DFT results

Crystal; Symmetry; System; Theory; Remark; Result
Sn3Se4; C2/m, no. 12; -; r2SCAN+rVV10; has imaginary modes; "most imaginary phonon frequency -49 cm-1; highest phonon frequency 192 cm-1"
Ag2MgTiS4; I-4, no. 82; -; r2SCAN; -; "mean on site force constant (Ag) 44 N/m; mean on site force constant (Mg) 103 N/m; mean on site force constant (Ti) 271 N/m; mean on site force constant (S) 129 N/m"
Cs2NaVO4; P21/m, no. 11; hole transport; r2SCAN + spin-orbit coupling; The holes are so heavy that they may hop rather than move in bands, which the calculation assumes; "Seebeck coefficient at 900 K (doping 1e+18 per cm³) 892 μV/K; Seebeck coefficient at 900 K (doping 1e+19 per cm³) 694 μV/K; Seebeck coefficient at 900 K (doping 1e+20 per cm³) 495 μV/K; Seebeck coefficient at 900 K (doping 1e+21 per cm³) 296 μV/K"
FeNbS5; P21/m, no. 11; -; r2SCAN+rVV10; -; "rms displacement along one axis at 0 K (Fe) 0.049 Å; rms displacement along one axis at 0 K (Nb) 0.035 Å; rms displacement along one axis at 0 K (S) 0.051 Å"
melanothallite (Cu2OCl2); -; temp. 600 K; r2SCAN; -; "cubic forces at classical thermal displacements percent of harmonic 29; four phonon percent of heat carrying phonons scattering 27; tunnelling percent of conductivity 14"
NiSnTeO6; P-31c, no. 163; -; r2SCAN+U; -; "rms displacement at 298 K (Ni, c) 0.072 Å; rms displacement at 298 K (Ni, perpendicular to c) 0.056 Å; rms displacement at 298 K (Sn, c) 0.052 Å; rms displacement at 298 K (Sn, perpendicular to c) 0.053 Å; rms displacement at 298 K (Te, c) 0.051 Å; rms displacement at 298 K (Te, perpendicular to c) 0.047 Å"
Cu2P7; C2/m, no. 12; -; r2SCAN; -; "vibrational free energy (50 K) 52 meV/atom; vibrational free energy (100 K) 50 meV/atom; vibrational free energy (200 K) 39 meV/atom; vibrational free energy (298 K) 20 meV/atom; vibrational free energy (600 K) -80 meV/atom; vibrational free energy (1000 K) -269 meV/atom"
MgZn2As2; P-3m1; -; r2SCAN; -; static dielectric constant 28.7